First-principles data

SCAN gives vanadium dioxide (I4₁/amd, tetragonal) a magnetic moment of 0.33 μ_B/atom.

DFT (r2SCAN) predicts that Mg3FeSi2O8 (Pmc21) has a magnetic moment of 0.29 μ_B/atom.